DFT results

ωB97M-V//r2SCAN+rVV10 predicts that the reaction Mo(PhEt)2 → Mo(PhEt)* + PhEt (Mo(PhEt)2 = bis(ethylbenzene)molybdenum) at a full inhibitor layer of acetic acid (bound by AcOH + NH2* → C2H3O2* + NH3; 4.3 per nm²), less one molecule per cell, on amorphous Si3N4 with 4.3×10¹⁴ cm⁻² NH2 and 4.3×10¹⁴ cm⁻² NH (supercell area of 1.16 nm²) (remark: not checked against measurements; from a constrained structure, not a true saddle; its edge-sharing tetrahedra may be unusually reactive; one patch of a glass that a learned potential made; the slab has a lower form; the true top may be higher) has a ΔE‡ relative to the separated reactants of 0.91 eV and a reaction barrier from the adsorbed state of 2.19 eV.